Calculated properties

Within hybrid DFT (HSE06), the (S_N–v_N) defect complex in w-AlN (most stable geometry for each charge state) (remark: not checked against measurements) is found to have a relaxation volume in charge state 0 of 13.2 Å³, a slope of the defect formation energy versus biaxial strain in the (001) plane (tensile positive) for charge state 0 of -228 meV/%, a lowest slope of formation energy vs. tensile strain among defect orientations, uniaxial stress along [100], charge 0 of -133 meV/% and a strain derivative of the defect formation energy for uniaxial stress along [100] (tensile strain positive), charge state 0, maximum over defect orientations of -33 meV/%.

Within r2SCAN ΔSCF on r2SCAN+rVV10 geometries, a C atom (bonded to 2 H and O, and to Ir of the surface) of intact adsorbed HCHO on Ir(111)-(2×2)-O (θ = 1/4, fcc sites) (θ = 0.98 nm⁻²) (remark: not checked against measurements; at best metastable, as a reacted form is lower) is found to have a ΔBE(C 1s) vs. C bonded to 2 H and O in HCHO(g) (adsorbate-free surface work function added) of -4.68 eV, an initial-state part of the C 1s shift (relative to C bonded to 2 H and O in gaseous HCHO, after adding the adsorbate-free surface's work function) of -0.23 eV and a final-state (screening) part of the C 1s shift (relative to C bonded to 2 H and O in gaseous HCHO, after adding the adsorbate-free surface's work function) of -4.45 eV.

Within RPBE on r2SCAN geometries, K interstitial in a-Ta40W35Si25 (relaxation started from the biggest holes in the network, averaged over sites) (remark: not checked against measurements; a learned potential made the glass) is found to have a solution energy with bulk potassium as the reference state of 6.11 eV.

Within DFT (r2SCAN), P at the coincidence boundary between Cu (111) and Ti (0001) (lowest-energy site, 1 solute per 0.66 nm², 4:3 coincidence of surface cells, 30° rotation, Ti strained -0.6% and -0.6%) (remark: an idealized interface, with no sites tried inside the Ti) is found to have a r_min(P–Cu) measured from the solute of 2.34 Å, a r_min(P–Ti) measured from the solute of 2.64 Å and a site volume of the P solute from Voronoi tessellation of 12.0 Å³.

the gas-phase dissociative ionization e⁻ + HfCl2(OMe)2 → HfCl(OMe)2⁺ + Cl + 2 e⁻ was studied in CCSD(T)//ωB97X-D3(BJ) (remark: not checked against measurements), where its thermochemical onset at 0 K equals 11.85 eV.

Within DFT (r2SCAN), tin interstitial in hydrogenated SiCN glass, 21 at.% hydrogen (net charge 0, mean of the cells) (remark: the glass is a bond-switching model; the guest binds to a flaw of the glass in some cells) is found to have a QTAIM charge of Sn at the start of migration of 0.99 e, a total magnetic moment in the initial state of migration of 0.0 μ_B, a nearest-neighbor distance of Sn in the initial state of migration of 2.09 Å and a glass strain energy at the initial minimum of the migration path of 0.69 eV.

H_i near the Al2O3/InAs(001) interface with In termination (7.1 Å into the InAs from interface 1, the upper cation-terminated (001) face of InAs against Al2O3, bonded to 1 As at charge +1, bonded to 1 In at charge -1) was studied in hybrid DFT (HSE06) (remark: one site in one model; this method missed its lab check), where its a_iso (115In, atom with the most spin, q = 0) equals 3389.2 MHz.

Within transition-state theory on r2SCAN+rVV10, an isolated Pd adatom at the A-type step (square microfacet) of Ag(111) (remark: this method missed its lab check on barriers) is found to have a periphery-diffusion hopping rate per path along the foot of the step at 25 °C of 69000 s⁻¹, a periphery-diffusion hopping rate per path along the foot of the step at 100 °C of 2.4e+06 s⁻¹, a periphery-diffusion hopping rate per path along the foot of the step at 250 °C of 1.4e+08 s⁻¹ and a periphery-diffusion hopping rate per path along the foot of the step at 400 °C of 1.3e+09 s⁻¹.

Within PBEsol on r2SCAN+rVV10 geometries, a slab model of the tetragonal ZrO2 (110) surface (P42/nmc, free-standing, 6 cation layers) (indexed with a = 3.6 Å, b = 3.6 Å, c = 5.2 Å, 2 × (O → 2 F) per 26 Å² surface cell on each side) (remark: not checked against measurements; the bare film is only metastable; it may have no barrier to the lower form; only metastable) is found to have a substitution energy per O replaced with 2 F, relative to the clean slab, with HF as reactant and H2O as by-product (negative if exothermic) of -2.524 eV.

Within HSE06+D3(BJ), an O vacancy near the interface of a-Al2O3 on ML WSe2 (layer: amorphous Al2O3, distance from interface 2: 3.8 Å, bonded atoms: 3 Al) (remark: one site in one model) is found to have a net spin moment, q = +2 of 0.00 μ_B and a minimum aluminum–aluminum separation across the vacancy in the +2 charge state of 3.28 Å.

Within PBEsol on r2SCAN geometries, Ag interstitial in a-Pd80Si20 (relaxation started from the biggest holes in the network, averaged over sites) (remark: not checked against measurements; a learned potential made the glass) is found to have a solution energy with bulk silver as the reference state of 0.75 eV and a saddle-point energy of the lowest-barrier hop relative to bulk Ag of 1.75 eV.

Within PBEsol on HSE06 geometries, the (P_Si–Ti_Hf) defect complex in zircon-type HfSiO4 (charge -1, spin 1, about Cs symmetry, nucleus: Hf with 8 O at 2.12 to 2.31 Å, 3.6 Å from the atom with the most spin) is found to have a Voronoi spin population of the atom of 0.014 electrons.

the decomposition of SiHF3* into SiHF2* and F* over the Mo/Si-terminated (110) facet of MoSi2 in its tetragonal phase was studied in optB88-vdW//rev-vdW-DF2 (remark: not checked against measurements), where its reaction energy at infinite separation of the adsorbed species equals 0.47 eV.

c-[C(CH2CH3)CH2CH2CHCH] adsorbed on Ni2Al3(10-11) with Al termination was studied in rev-vdW-DF2 (remark: this method missed its lab check), where its ΔEf [CH4(g)/H2(g) reference] equals 4.65 eV.

Within r2SCAN+rVV10, layered hexagonal (held flat) Al0.67Sc0.33N with Zn on 8.33% of the cation sites and Si on 8.33% of the cation sites (stress-free, one quasi-random Al24Sc16Si4Zn4N48 cell) (remark: not checked against measurements) is found to have an a of 3.428 Å and a c-axis length of 4.302 Å.

the step HCl* → Cl* + H* on the Si-terminated PtSi(011) surface, axes b < a < c, with a Pt precoverage of 7.6 nm⁻² (1.58 nm² of surface per periodic cell) was studied in r2SCAN+rVV10//rev-vdW-DF2 (remark: not checked against measurements; an adsorbed state may be short-lived; the surface itself rearranges; the layer rearranges into a lower form than its reference; the layer has a lower arrangement that the search missed), where its reaction energy at infinite separation of the adsorbed species equals -1.62 eV.